First-principles data

Zn segregated at the Σ7 (321)[-111] symmetric tilt grain boundary in fcc Ir, Ir substitutional site, 2.5 Å off the boundary plane, 1 solute/0.83 nm² by r²SCAN (remark: this method missed its lab check) => solute segregation energy, referenced to a substitutional site in bulk Ir (negative values favour segregation) -0.03 eV